{"compound": "Sr2CaTi3O9", "space_group": "Pm, No. 6", "method": "rigid-ion Morse (force field)", "volume [Å³/atom]": 11.8}
{"compound": "Cr3Co", "space_group": "Pm-3n, No. 223", "method": "PET-OMat-S (machine-learned potential)", "volume [Å³/atom]": 11.2}
{"compound": "RbLi2YCl6", "space_group": "R-3, No. 148", "method": "DFT (PBEsol)", "volume [Å³/atom]": 28.3}
{"compound": "AgCu2I4", "space_group": "P-42m, No. 111", "system": "+1% (110) biaxial strain", "method": "DFT (PBEsol)", "volume [Å³/atom]": 31.5}
{"compound": "Ag2AuCu5", "space_group": "Imma", "method": "EAM (force field)", "volume [Å³/atom]": 14.2}
{"compound": "PdS2F2", "space_group": "P-1, No. 2", "method": "rev-vdW-DF2", "volume [Å³/atom]": 18.3}
{"compound": "FeNi9Zn2", "space_group": "P4/mmm, No. 123", "method": "DFT (r2SCAN)", "volume [Å³/atom]": 11.0}
{"compound": "Ba2HfO4", "space_group": "I4/mmm", "system": "+1% biaxial strain in the (110) plane", "method": "DFT (PBEsol)", "volume [Å³/atom]": 16.5}